Computed values

## NiCuAl2(11-20) surface in R3m, rhombohedral, 5.5 Å thick film
MACE-MPA-0 (machine-learned potential) results
surface energy: 1.25 J/m²

## ZrHgS2(11-20) surface in R-3m, rhombohedral, 7.2 Å thick film
HSE06 results
ionization potential: 5.49 eV